formula  system  theory  remark  result
fluorinated rutile SnO2(110), with 4.7 terminal F and 4.7 bridging F per nm², after replacing 3.1 O per nm² by 2 F each  1.29 nm² cell  r2SCAN+rVV10  a rebuilt layer, which a real surface needn't reach; from a provisional projection; sensitive to the slab's thickness  avg. ICOHP of intact Sn–F/Sn–O back bonds, before modification, surface Sn binding 1 added F -4.58 eV; avg. ICOHP of intact Sn–F/Sn–O back bonds, after modification, surface Sn with 1 added F -4.70 eV
rearranged fluorinated wurtzite ZnO(10-10) with surface F, after 3.0 O/nm² are each replaced by 2 F  1.34 nm² cell  r2SCAN+rVV10  a rebuilt layer, which a real surface needn't reach; from a provisional projection  avg. ICOHP of intact Zn–F/Zn–O back bonds, before modification, surface Zn binding 1 added F -1.71 eV; avg. ICOHP of intact Zn–F/Zn–O back bonds, after modification, surface Zn with 1 added F -1.80 eV